Simulation summary

wurtzite AlN (P6$_3$mc, hexagonal), Sc$_\text{Al}$-B$_\text{Al}$, charge +1, spin 1/2, about Cs symmetry, nucleus: N with 4 Al at 1.87 to 1.90 Å, 2.91 Å from the atom with the most spin, mean of 2 alike | PBEsol on HSE06 geometries | ¹⁴N isotropic hyperfine coupling constant 2.22 MHz | axial part b of the ¹⁴N hyperfine interaction (A∥ = a$_{iso}$ + 2b) 3.14 MHz | ¹⁴N nuclear quadrupole coupling constant 0.23 MHz | net spin within the atom's Voronoi cell 0.059 electrons
P vacancy near the HfO$_2$/In-terminated InP(001) interface, 2.0 Å into the InP from interface 2, the lower cation-terminated (001) face of InP against HfO2, at a site bonded to 4 In | HISS (remark: one site in one model; the same calculation in HSE06 missed its lab check) | effective correlation energy U for defect charge q = +2 -0.35 eV
a shorted capacitor of polar (Pca21) Hf0.5Zr0.5O2 (001) between Ti-ended TiN(111) electrodes, 8 cation planes thick, ordered alloy, rock-salt TiN strained to fit the film, abrupt single-domain model, polarization counted from cubic fluorite, polarized from bottom to top, with one added H atom in the bottom electrode, one per 79 Å², neutral cell, planes counted from the interface that the polarization points away from | r2SCAN+rVV10 (remark: not checked against measurements; the film became distorted at an interface) | Fermi-level density of states of cation layer 1 0.19 per eV per cation | Fermi-level density of states of cation layer 2 0.012 per eV per cation | Fermi-level density of states of cation layer 3 0.0018 per eV per cation | Fermi-level density of states of cation layer 4 0.00033 per eV per cation | Fermi-level density of states of cation layer 5 0.0014 per eV per cation | Fermi-level density of states of cation layer 6 0.016 per eV per cation
hexagonal La$_2$O$_3$ (P-3m1, trigonal), V$_\text{La}$-Ge$_\text{La}$, charge -1, spin 1/2, about C1 symmetry, nucleus: La with 7 O at 2.34 to 2.71 Å, 2.71 Å from the atom with the most spin | r2SCAN on HSE06 geometries (remark: this charge is never the stable one; the isotropic part lacks core polarization) | isotropic part of the ¹³⁹La hyperfine tensor -17.7 MHz | anisotropic ¹³⁹La hyperfine coupling constant b (A∥ = a + 2b) 0.79 MHz
non-crystalline In-Ga oxide of metal composition In:Ga = 1:2, Ga atom (bonded to 4 O; 3.19 Å from the defect) at an O vacancy holding two H (charge 0; as two H on metals; the missing O was bonded to 1 In and 2 Ga; nearest metals Ga at 2.0 Å, Ga at 2.2 Å, In at 2.3 Å, Ga at 2.8 Å and Ga at 3.5 Å) | r2SCAN meta-GGA (remark: such values missed their lab check; a learned potential made the glass; the sign means little, as η is near 1) | C_Q(⁷¹Ga) 21.1 MHz | asymmetry parameter η of the electric field gradient tensor 0.91
the reaction SiH2I2* → SiH2I* + I* on Si-terminated TaSi2(10-12) precovered with 3.9 N(CH3)2 per nm², 1.53 nm² cell | RPBE//rev-vdW-DF2 (remark: the layer rearranges into a higher form than its reference, and a lower one may exist; only an estimate, as no saddle converged; it binds differently on the clean surface) | transition-state energy relative to that on the clean surface, both referenced to the gas phase 2.53 eV
(0001) surface of β-Si$_3$N$_4$ bearing 6.0 NH$_2$ and 6.0 NH per square nanometer, band of the scissor of NH2 bonded to Si (7 modes per cell) at the reacting site before the step N-H* + MoF6 → N-MoF5* + HF, computational cell 1.5 nm² in area | DFT (PBEsol) (remark: not checked against measurements; other bonds also changed, which the equation doesn't show; rough, from few k-points) | in-plane IR intensity per cell (x + y) 52 km/mol
non-crystalline Ga-Zn oxide of metal composition Ga:Zn = 1:1, Ga atom (neighbours O at 1.80, 1.87 and 1.94 Å; H at 1.61 Å; nearest metal Ga at 3.19 Å; 1.61 Å from the defect) at an O vacancy holding two H (charge +2; as one H on metal and a hydroxyl; the missing O was bonded to 2 Ga and 1 Zn; nearest metals Ga at 1.8 Å, Zn at 2.2 Å, Ga at 2.9 Å, Zn at 3.1 Å and Ga at 3.2 Å) | HSE06 ΔSCF on r2SCAN geometries (remark: not checked against measurements; a learned potential made the glass; without the cell's charged background, about 0.2 eV higher per unit of positive charge) | Ga 2p core-level binding energy shift relative to the Ga average in the defect-free film 0.51 eV